DFT results

LDA gives the (0001) surface of Fe₃As in P6₃/mmc (10.5 Å film) an E_vac − E_F of 4.8 eV.
optB88-vdW gives the (110) surface of W₆Ag in C2/m (8.1 Å film) an E_vac − E_F of 3.7 eV.
r2SCAN gives the (112̄0) surface of Fe₃Co₅ in P3m1 (6.1 Å film) an E_vac − E_F of 4.1 eV.
r²SCAN+D3(BJ) predicts that a nanosheet of PtTa₂S₄Se₂ in C2/m (2 layers) has an E_vac − E_F of 5.3 eV.
PBEsol predicts that the (0001) surface of V₄Mo₃ in R3̄m (18.6 Å film) has an E_vac − E_F of 3.9 eV.
r2SCAN gives the (110) surface of RuFeP4 in P2/m (7.3 Å film) an E_vac − E_F of 5.0 eV.
PBEsol predicts that a film, in (001) orientation, of Ti₅O₂ (about 8 Å thick, with V for the outermost Ti) has an E_vac − E_F of 3.3 eV.
HSEsol predicts that the (101̄0) surface of Sc₃PtGa₅ in P6̄2m (5.7 Å film) has an E_vac − E_F of 4.0 eV.
MGGAC predicts that the (101̄0) surface of ScPtSn in P6₃mc (7.8 Å film) has an E_vac − E_F of 4.8 eV.
HISS gives the (100) surface of FeIrPt6 in I4/mmm (5.8 Å film) (remark: doubtful) an E_vac − E_F of 5.3 eV.
r2SCAN predicts that the (010) surface of Pt₂AuZn₆ in C2/m (3.8 Å film) has an E_vac − E_F of 4.1 eV.
HSE06 gives the (100) surface of WCoPt₂ in I4/mmm (3.8 Å film) an E_vac − E_F of 5.2 eV.
WC predicts that a film, in (110) orientation, of IrIn₂ (about 9 Å thick) has an E_vac − E_F of 4.4 eV.
r²SCAN+rVV10 gives the (11-20) surface of Co3Cu in R-3m (3.7 Å film) an E_vac − E_F of 4.4 eV.
PBEsol gives the (112̄0) surface of MoNiCu in P6̄m2 (10.2 Å film) an E_vac − E_F of 5.1 eV.
WC gives the (100) surface of HfRuPtSi₂ in I4̄m2 (5.9 Å film) an E_vac − E_F of 4.5 eV.
vdW-DF-cx predicts that a Br_Se center in a sheet of Ge₂SeTe (under +0.75% of biaxial strain in its plane, 25% Br) (remark: doubtful) has an E_vac − E_F of 3.5 eV.
LDA predicts that the (101) surface of V₅Cr₄Ni in P4/mmm (11.3 Å film) has an E_vac − E_F of 3.8 eV.
rev-vdW-DF2 predicts that the (110) surface of ZrW₂MoN₂ in P4mm (4.3 Å film) has an E_vac − E_F of 4.1 eV.
PBEsol gives a (110) film of SrCaAuAg (about 8 Å thick, with Zn for the outermost Ag) an E_vac − E_F of 2.8 eV.
LDA gives the (101̄0) surface of CaIn₂Bi₂ in P6₃/mmc (8.0 Å film) an E_vac − E_F of 4.2 eV.
PBEsol gives the (10-10) surface of Mg3NiIn3Ge2 in P-62m (12.5 Å film) an E_vac − E_F of 3.9 eV.
AM05 gives the (101̄1) surface of Fe₂Sb₃ in R3̄c (5.2 Å film) an E_vac − E_F of 4.4 eV.
r²SCAN+rVV10 gives the (001) surface of NbMn₄P₂ in P4₂/mnm (7.2 Å film) an E_vac − E_F of 4.5 eV.
r2SCAN predicts that the (110) surface of TaPd₅Al₄ in P4/mmm (8.4 Å film) has an E_vac − E_F of 4.7 eV.
PBEsol predicts that the (100) surface of RuNbO4 in P-421m (4.8 Å film) has an E_vac − E_F of 5.8 eV.
r2SCAN gives the (001) surface of Cd4SnSe5 in I4/mmm (14.2 Å film) (remark: doubtful) an E_vac − E_F of 4.4 eV.
PBEsol gives a film, in (112̄0) orientation, of Fe₆Co (about 10 Å thick ({321} on the underlying cubic axes), with Al for the outermost Fe) an E_vac − E_F of 4.4 eV.
r²SCAN+SOC gives the (112̄0) surface of BaLa₂Pt in R3̄m (10.6 Å film) an E_vac − E_F of 2.6 eV.
PBEsol gives the (100) surface of PtNi2 in C2/m (3.9 Å film) an E_vac − E_F of 4.9 eV.
WC predicts that the (100) surface of Nb₄Pt in Fmmm (6.9 Å film) has an E_vac − E_F of 3.4 eV.
LDA predicts that a film, in (001) orientation, of IrNiO₄ (about 10 Å thick (on the ordered crystal's own axes), with S for the outermost O) has an E_vac − E_F of 5.6 eV.